When Mn5Si3 (P6_3/mcm) (-3% (0001) biaxial strain) is calculated with DFT (PBE), the computed E_gap is 0.00 eV. Experiment gives unstrained Mn5Si3 (P63/mcm) a band gap of 0 eV (metallic, no gap). When Na2CaH2Cl2 (P4/mmm) is calculated with PBE+D3(BJ), the E_f is -1.17 eV per atom. When Ti3Cu2Al2 (I4mm) is calculated with EAM (force field), the average volume per atom is 15.9 Å³/atom. When CsCl-type AuMg is calculated with DFT (PBEsol) (remark: doubtful), the Fermi velocity averaged over the Fermi surface is 13.44 10⁵ m/s. We ran DFT (PBE) on SrPbTi2O6 (I-42m) (remark: doubtful) and found that its average electron effective mass is 0.65 m_e. We ran hybrid DFT (HSE06) on Pt2NCl (P-4m2) and found that its computed E_gap is 0.00 eV. When a sheet of MgCl2 is calculated with hybrid DFT (HSE06), the IP is 9.23 eV. When Mg2TiGeO6 (R3) (at 10 GPa) is calculated with DFT (PBEsol), the average electron effective mass is 1.48 m_e.